First-principles data

Sn substituting for Mo at the (112)[1-10] symmetric tilt grain boundary in C11b MoSi2, one solute atom per 0.82 nm² by r2SCAN (remark: not checked against measurements) -> surface segregation energy from a substitutional site in bulk MoSi₂, solute at its most stable site on either fracture surface (negative if bound) -5.68 eV
bilayer of a-Al₂O₃ on top of a-InGaZnO₄, Ga atom (bonded to 1 N at 1.78 Å and 2 O at 1.78 to 1.79 Å; bonded to the added N; 0.8 Å into the amorphous InGaZnO4 from the interface) at an O vacancy with 2 N in place of 2 O beside it (charge 0; 0.6 Å into the amorphous InGaZnO4 from the interface) in a stack by HSE06 ΔSCF (remark: atoms' shifts narrowly missed their lab check; one small model of the interface; includes a wider rearrangement of the stack) -> Ga 2p XPS peak shift toward higher binding energy from the average position inside the amorphous InGaZnO₄ before the defect is introduced 0.14 eV
ferroelectric orthorhombic HfO₂, complex of the hydrogen interstitial and a titanium substitutional on hafnium (Hᵢ–Ti_{Hf}), energetically preferred configuration in each charge state by DD-r2SCAN (remark: not checked against measurements) -> minimum eigenvalue of the elastic dipole tensor P(q = +1), electron chemical potential at the VBM (positive for a defect that expands the host) -11.2 eV, middle of the three eigenvalues of the elastic dipole P, charge state q = +1, Fermi level pinned at the VBM, P > 0 for expansion -2.5 eV, largest elastic dipole eigenvalue at charge +1, Fermi energy at the valence-band maximum (positive if the lattice expands) -1.6 eV
amorphous Ga-Zn oxide (Ga:Zn = 1:1), O atom (bonded to 2 Ga and 1 Zn; 2.70 Å from the defect) at an O vacancy with one H 3.9 Å away (charge -1; as H on metal; the missing O was bonded to 3 Ga; the metals nearest to the vacant site are Ga at 1.3 Å, Ga at 1.5 Å, Zn at 1.8 Å, Zn at 3.2 Å and Zn at 3.3 Å) by r2SCAN (remark: such values missed their lab check; a learned potential made the glass; metals trap two of the electrons) -> C_Q (e²qQ/h) of ¹⁷O 2.87 MHz, EFG asymmetry parameter η 0.54